Calculated properties

crystal, space group, system, method, remark, result
elementary step Al(CH3)2BrCl* + * → Al(CH3)2Br* + Cl* on Al3Ta(110) with Al termination, -, -, r²SCAN+rVV10//rev-vdW-DF2, the same calculation in rev-vdW-DF2 missed its lab check; an earlier saddle may be higher, E_a from the adsorbed reactant 0.61 eV
non-crystalline In-Ga oxide of metal composition In:Ga = 1:5, -, "Ga atom (bonded to 4 O at 1.84 to 1.87 Å), defect-free, melt-quenched sample 2", r²SCAN with semicore states, such values missed their lab check; a learned potential made the glass, ⁷¹Ga quadrupole coupling C_Q (eQV_zz/h) -6.3 MHz
glassy InGaZnO4, -, "O atom (bonded to 2 Ga and 1 Zn; 3.20 Å from the defect) at interstitial H (charge -1; as a hydroxyl; nearest metals Zn at 2.5 Å, Zn at 2.5 Å, Ga at 2.7 Å, In at 2.9 Å and Ga at 3.0 Å)", LAK on r²SCAN geometries, "such values missed their lab check; a learned potential made the glass; it may ionize in a larger cell; metals trap two of the electrons, and in HSE06 such forms are almost never as stable as charge +1", ¹⁷O quadrupolar coupling constant C_Q 4.63 MHz
pyridine adsorbed on bare In0.5Ga0.5As(110), -, "coverage 0.69 per nm², intact", HSE06-D3//r²SCAN+rVV10, the same calculation in r2SCAN+rVV10 missed its lab check; the alloy is an ordered stand-in, adsorbate binding energy E_b (more negative = stronger binding) -1.41 eV
gas-phase reaction CoCp(CO)(PEt3) → CoCp(CO) + PEt3, -, -, r²SCAN-D4//PBE0-D3(BJ), this method missed its lab check, enthalpy of bond dissociation at 298 K 185.2 kJ mol⁻¹
hydroxylated α-cristobalite SiO2(101) with 4.9 single silanols per nm², -, "reaction O-Hf(NEtMe)3* + AcOH → O-Hf(NEtMe)2(OAc)* + HNEtMe (co-reactant's ligand exchange; following O-H* + Hf(NEtMe)4 → O-Hf(NEtMe)3* + HNEtMe; the grafted Hf is bonded to one O and one OH of the surface), 1.63 nm² simulation cell", RPBE//r²SCAN+rVV10, not checked against measurements; includes a rearrangement after desorption; other bonds change too, product desorption energy -1.13 eV
gas-phase DEA channel Ga(OH)3 + e⁻ → Ga(OH)2 + OH⁻, -, -, B2GP-PLYP-D3(BJ)//ωB97X-D3(BJ), not checked against measurements, thermochemical threshold at 0 K 2.61 eV
two-atom system of uncharged H and Al in free space, -, "pair energy minus the sum of the isolated-atom energies, lowest state found", scalar-relativistic ωB97M-V, not checked against measurements, pair potential V(r) at r = 1.2 Å -1.186 eV; pair potential V(r) at r = 1.3 Å -2.176 eV
*CH2CCH2 → *CH2CCH + *H over Ir(111), -, -, optB88-vdW//rev-vdW-DF2, not checked against measurements, "surface reaction energy ΔE, each adsorbate in its own cell -0.10 eV"
OSG (SiCOH) with a Si-CH2-Si to Si-O-Si ratio of 1:3 (Si32C16O48H32 cell), -, "one CO2 molecule, at the critical doorway of a single cell, a ring made of 8 Si and 8 O, centred 2.13 Å from the nearest atom in the unperturbed glass structure, closest approach (O–H) of 2.10 Å", transition-state theory on r²SCAN+rVV10, not checked against measurements; the glass is a bond-switching model; may hold only below about 10^4 Pa; uncertain by an order of magnitude or more; a real film may be far more permeable, log10 P at 25 °C for that cell (dilute-gas permeability P in mol/(m·s·Pa)) -17.3
a shorted capacitor of wurtzite AlN (0001) between O-ended IrO2(101) electrodes, -, "8 cation planes thick, rutile IrO2 strained to fit the film, single domain, polarized from bottom to top, with one N moved from the film's outermost layer into the electrode at the bottom interface, one per 50 Å², neutral cell", spin-polarized r²SCAN+rVV10 on geometries relaxed without spin, not checked against measurements; an electrode reconstructed; the vacancy moved or changed its form; the defect is spread over several sites, energy to transfer that N atom into the electrode -1.07 eV
amorphous phase of In-Ga-Zn-O with 3:2:1 cation stoichiometry, -, "O atom (bonded to 3 In; to 4 In without the defect; 2.37 Å from the defect) at an O vacancy holding one H (charge +1; as H on metal; the missing O was bonded to 2 In and 1 Zn; nearest metals In at 1.9 Å, Zn at 2.3 Å, In at 2.6 Å, Ga at 2.9 Å and Ga at 3.3 Å)", DFT (r2SCAN), "not checked against measurements; a learned potential made the glass; includes a lasting rearrangement of the glass; without the cell's charged background, about 0.2 eV higher per unit of positive charge; with the core hole its sign may differ", O 1s BE shift (initial state only) vs. mean O BE of the defect-free film 0.75 eV; initial-state ΔBE(O 1s) vs. the same atom without the defect 0.23 eV
zinc-blende GeSi, -, "Mg-on-Si substitution (MgSi), Δμ_i = 0 for all elements, relative to the elemental phases", r²SCAN with HSE06 band edges, not checked against measurements, "defect formation enthalpy with the Fermi energy at midgap 1.80 eV; energetically most favorable charge state, Fermi level halfway between VBM and CBM -1 e"
reaction NH* + O* → OH* + N* on Al-terminated γ-TiAl(110), -, -, harmonic transition-state theory on r²SCAN+rVV10//rev-vdW-DF2, the same calculation in rev-vdW-DF2 missed its lab check on barriers; the slab's lower magnetic state isn't used, "log10 of the forward rate constant in s⁻¹ at 200 °C, per site at unit coverages 0.1; log10 of the forward rate constant in s⁻¹ at 300 °C, per site at unit coverages 2.4; log10 of the forward rate constant in s⁻¹ at 400 °C, per site at unit coverages 4.0; log10 of the reverse rate coefficient in s⁻¹ per surface site at 300 °C, for unit coverages of the reacting species 7.4"
two-atom system of uncharged Cl and Re in free space, -, "unrestricted formalism, lowest electronic state obtained", scalar-relativistic Hartree-Fock, unlike r2SCAN's, net number of unpaired electrons at 1.1 Å 2; net number of unpaired electrons at 1.3 Å 2; net number of unpaired electrons at 1.4 Å 4; net number of unpaired electrons at 2 Å 6
"O-covered Mo(110) (0.50 ML, threefold sites, 2×1)", -, "surface O atom (bonded to 3 Mo, and to Hf of the adsorbate; 0.2 Å above the adsorbate-free surface's top heavy atom; one of 2 alike) beside reacted HfCp2Me2 (split into C11H13Hf (on O) and CH3 (on Mo)), at a coverage of 0.89/nm²", r²SCAN ΔSCF on r²SCAN+rVV10 geometries, "its lab check passed, but had no case like this; other products may be lower", "O 1s binding energy (referenced to the Fermi level, calibrated to one measured line) 530.52 eV"
reaction Ru(tmm)(CO)3* → Ru(CO)3* + tmm* on Ru(0001) precovered with 10.1 O per nm², -, "1.59 nm² cell, tmm: trimethylenemethane", harmonic transition-state theory on RPBE//rev-vdW-DF2, "the barrier may be far too high, as the path may not begin at the reactant's lowest pose; DFT didn't follow the whole path; may be too fast, as any rise to the separated fragments isn't counted", "log10 γ (reaction probability per gas-phase collision with the surface, no blocking by the layer, 300 °C) -30.2"
TaF5* → TaF4* + F* on the N-terminated ε-TaN(10-11) surface, -, -, harmonic transition-state theory on r²SCAN+rVV10//rev-vdW-DF2, the same calculation in rev-vdW-DF2 missed its lab check on barriers; no saddle was found on the path, "log10 of the forward rate constant in s⁻¹ at 200 °C 12.1; log10 of the forward rate constant in s⁻¹ at 300 °C 12.4; log10 of the forward rate constant in s⁻¹ at 400 °C 12.7; log10 of the reverse rate coefficient in s⁻¹ per surface site at 300 °C, for unit coverages of the reacting species 2.8; log10 of the reactive sticking coefficient at 300 °C 0.0"
"ionizing electron–InH(NH2) collision in the gas phase that yields the InH cation, a neutral NH2 fragment and 2 free electrons", -, -, PBE0-D3(BJ)//ωB97X-D3(BJ), not checked against measurements, thermochemical threshold at 0 K 9.56 eV
amorphous phase of In-Ga-Zn-O with 2:2:1 cation stoichiometry, -, "O atom (bonded to 2 In, 1 Ga and 1 Zn; 3.38 Å from the defect) at interstitial H (charge -1; as H on metal; nearest metals Ga at 1.6 Å, In at 2.7 Å, Zn at 2.8 Å, In at 3.1 Å and Ga at 3.5 Å)", HSE06 on r²SCAN geometries, such values missed their lab check; a learned potential made the glass; usually not the lowest form at this charge; includes a lasting rearrangement of the glass, ¹⁷O quadrupolar coupling constant C_Q -2.61 MHz
the reaction Al(C2H5)3* → Al(C2H5)2* + C2H5* on Al/Sc-terminated Al3Sc(111), -, -, RPBE//rev-vdW-DF2, -, E_a from the adsorbed reactant 0.24 eV; energy of the activated complex relative to the reactant in the gas phase 0.19 eV
gallium(III) arsenide, -, F-on-As substitution (FAs), r²SCAN with HSE06 band edges, -, zero-phonon line energy E_ZPL for capture of an electron by the defect with charge +2 0.72 eV; reorganization energy for electron capture by the q = +2 defect 0.33 eV; average phonon energy for electron capture in charge state +2 15 meV; lower limit on the Huang–Rhys factor for electron capture by a center of charge +2 21.5; classical energy barrier to non-radiative electron capture by the defect in charge state +2 0.11 eV; emission FWHM at 300 K for electron capture in charge state +2 0.31 eV
ZrO2:Si (6.25 cat%) in the monoclinic P21/c phase, -, "fully relaxed Zr30Si2O64 supercell, one special quasi-random structure", DFT-PBEsol, not checked against measurements, ⟨ε_∞⟩ 5.17
3C-SiC, F-43m, "Cd on C's site, charge +1, 3 unpaired electrons", hybrid DFT (HSE06), "its small supercell probably lowers the symmetry; from a small supercell, whose images affect the defect strongly", nearest-neighbor Cd–Si distance (4 Si atoms) 2.30 Å; harmonic cadmium–silicon stretch constant for the 4 closest silicon atoms 12.4 eV/Å²